PBEsol gives the monoclinic FeMoSi2(001) surface (P21) (d_slab = 9.4 Å) a mean distance to the nearest neighbour of 2.354 Å, a distance between the film's outermost nuclei of 8.012 Å and a shortest distance between two atoms of 2.284 Å.
PBEsol gives the (100) surface of FeSbAs (Pmn21) (4.5 Å film) (remark: doubtful) a mean distance to the nearest neighbour of 2.247 Å, a distance between the film's outermost nuclei of 3.042 Å and a shortest distance between two atoms of 1.951 Å.
PBEsol gives the (100) surface of InGa2P2Sb (I-4m2) (4.1 Å film) a mean distance to the nearest neighbour of 2.399 Å, a distance between the film's outermost nuclei of 4.081 Å and a shortest distance between two atoms of 2.285 Å.
r²SCAN gives the (11-20) surface of PtCoO2 (R-3m) (4.2 Å film) a mean distance to the nearest neighbour of 1.883 Å, a distance between the film's outermost nuclei of 2.815 Å and a shortest distance between two atoms of 1.849 Å.
PBEsol gives the hexagonal Co3Ru(0001) surface (P63/mmc) (d_slab = 4.0 Å) a mean distance to the nearest neighbour of 2.413 Å, a distance between the film's outermost nuclei of 1.947 Å and a shortest distance between two atoms of 2.404 Å.
PBEsol gives the rhombohedral Al2CTe(11-20) surface (R3m) (d_slab = 9.1 Å) a mean distance to the nearest neighbour of 2.100 Å, a distance between the film's outermost nuclei of 8.441 Å and a shortest distance between two atoms of 1.850 Å.
PBE gives the 2H-gallium antimonide(10-10) surface (d_slab = 15.2 Å) a mean distance to the nearest neighbour of 2.667 Å, a distance between the film's outermost nuclei of 13.23 Å and a shortest distance between two atoms of 2.609 Å.
PBEsol gives the (11-20) surface of Ta2W2CN3 (P3m1) (5.8 Å film) a mean distance to the nearest neighbour of 2.080 Å, a distance between the film's outermost nuclei of 4.256 Å and a shortest distance between two atoms of 2.020 Å.
PBE gives the C54 titanium disilicide(010) surface (Fddd) (d_slab = 10.3 Å) a mean distance to the nearest neighbour of 2.523 Å, a distance between the film's outermost nuclei of 9.354 Å and a shortest distance between two atoms of 2.497 Å.
PBEsol gives the orthorhombic LaTaN2O(110) surface (Fmmm) (d_slab = 11.2 Å) a mean distance to the nearest neighbour of 2.061 Å, a distance between the film's outermost nuclei of 10.27 Å and a shortest distance between two atoms of 1.869 Å.
PBEsol gives a (111) film of LiAu3 (about 9 Å thick, with Al for the outermost Au) a mean distance to the nearest neighbour of 2.679 Å, a height between the outermost atoms of 7.200 Å and a distance from a replaced site to the nearest atom of the rest of the film of 2.654 Å.
PBEsol predicts that the orthorhombic PtPdGeSi(100) surface (Pmn21) (d_slab = 8.9 Å) has a mean distance to the nearest neighbour of 2.414 Å, a distance between the film's outermost nuclei of 7.271 Å and a shortest distance between two atoms of 2.337 Å.
PBE gives the orthorhombic AuCuSn2(001) surface (Pnnm) (d_slab = 6.5 Å) a mean distance to the nearest neighbour of 2.710 Å, a distance between the film's outermost nuclei of 4.457 Å and a shortest distance between two atoms of 2.661 Å.
PBEsol gives the alpha-molybdenum monoboride(110) surface (d_slab = 4.4 Å) a mean distance to the nearest neighbour of 2.019 Å, a distance between the film's outermost nuclei of 2.680 Å and a shortest distance between two atoms of 1.770 Å.
PBE predicts that the (110) face of tetragonal GeSe2 (germanium diselenide) (I-42d) (d_slab = 6.4 Å) has a mean distance to the nearest neighbour of 2.318 Å, a distance between the film's outermost nuclei of 6.789 Å and a shortest distance between two atoms of 2.218 Å.
PBE gives the orthorhombic TiGeSi(110) surface (F222) (d_slab = 8.5 Å) a mean distance to the nearest neighbour of 2.546 Å, a distance between the film's outermost nuclei of 7.605 Å and a shortest distance between two atoms of 2.500 Å.
PBE predicts that the zinc-blende copper(I) bromide(110) surface (d_slab = 12.1 Å) has a mean distance to the nearest neighbour of 2.376 Å, a distance between the film's outermost nuclei of 11.90 Å and a shortest distance between two atoms of 2.346 Å.
PBEsol gives the cubic BeCoNiGe(110) surface (F-43m) (d_slab = 5.8 Å) a mean distance to the nearest neighbour of 2.298 Å, a distance between the film's outermost nuclei of 4.345 Å and a shortest distance between two atoms of 2.225 Å.
PBEsol predicts that the delafossite PdCoO2(11-20) surface (d_slab = 4.2 Å) has a mean distance to the nearest neighbour of 1.855 Å, a distance between the film's outermost nuclei of 2.790 Å and a shortest distance between two atoms of 1.803 Å.
PBE predicts that the tetragonal LiAgF2(110) surface (I-42d) (d_slab = 3.7 Å) has a mean distance to the nearest neighbour of 1.932 Å, a distance between the film's outermost nuclei of 2.060 Å and a shortest distance between two atoms of 1.883 Å.
PBE gives the (010) surface of PtCuAl (Ima2) (9.8 Å film) a mean distance to the nearest neighbour of 2.434 Å, a distance between the film's outermost nuclei of 8.197 Å and a shortest distance between two atoms of 2.293 Å.
PBE predicts that the tetragonal MnNiO2(110) surface (P4/mmm) (d_slab = 6.5 Å) (remark: not the ground state) has a mean distance to the nearest neighbour of 2.097 Å, a distance between the film's outermost nuclei of 4.392 Å and a shortest distance between two atoms of 2.056 Å.
PBEsol predicts that the rhombohedral Cd2AsCl(11-20) surface (R3m) (d_slab = 4.4 Å) has a mean distance to the nearest neighbour of 2.527 Å, a distance between the film's outermost nuclei of 3.320 Å and a shortest distance between two atoms of 2.509 Å.
PBE gives the rhombohedral CaZrBi2(11-20) surface (R-3m) (d_slab = 8.6 Å) a mean distance to the nearest neighbour of 2.986 Å, a distance between the film's outermost nuclei of 7.103 Å and a shortest distance between two atoms of 2.871 Å.
PBEsol predicts that the (100) face of tetragonal InBi (indium bismuthide) (P4/nmm) (d_slab = 7.3 Å) has a mean distance to the nearest neighbour of 3.195 Å, a distance between the film's outermost nuclei of 4.821 Å and a shortest distance between two atoms of 3.133 Å.
PBE+D3(BJ) gives a two-dimensional structure of hexagonal MoPBr (P63mc) (N = 4 layers) a mean distance to the nearest neighbour of 2.492 Å, a height between the outermost atoms of 21.94 Å and a mean spacing of the layers of 6.170 Å.
PBEsol gives the (100) surface of PtNiGe (Pmmn) (7.0 Å film) a mean distance to the nearest neighbour of 2.359 Å, a distance between the film's outermost nuclei of 6.128 Å and a shortest distance between two atoms of 2.296 Å.
PBE predicts that the (11-20) surface of Au6Cu (R-3m) (4.4 Å film) has a mean distance to the nearest neighbour of 2.762 Å, a distance between the film's outermost nuclei of 2.843 Å and a shortest distance between two atoms of 2.434 Å.
PBE predicts that the orthorhombic InGaAsP(010) surface (Pmc21) (d_slab = 21.5 Å) has a mean distance to the nearest neighbour of 2.472 Å, a distance between the film's outermost nuclei of 19.50 Å and a shortest distance between two atoms of 2.389 Å.
PBE gives the (100) surface of FeNiB2 (Pmn21) (9.2 Å film) (remark: doubtful) a mean distance to the nearest neighbour of 1.939 Å, a distance between the film's outermost nuclei of 7.728 Å and a shortest distance between two atoms of 1.790 Å.
PBEsol predicts that the rock-salt zinc oxide(110) surface (Fm-3m) (d_slab = 7.5 Å) has a mean distance to the nearest neighbour of 2.057 Å, a distance between the film's outermost nuclei of 5.911 Å and a shortest distance between two atoms of 2.037 Å.
PBEsol gives the (110) surface of IrNi2Cu (Pmmm) (8.4 Å film) a mean distance to the nearest neighbour of 2.508 Å, a distance between the film's outermost nuclei of 6.351 Å and a shortest distance between two atoms of 2.477 Å.